Calculated properties

Crystal  Case  Theory  Remark  Activation barrier from the adsorbed reactant [eV]
reaction Ru(cod)(CO)* → Ru(cod)* + CO* on Ru(0001)  cod: 1,5-cyclooctadiene  r2SCAN+rVV10//rev-vdW-DF2  the same calculation in rev-vdW-DF2 missed its lab check; an earlier saddle may be higher  0.22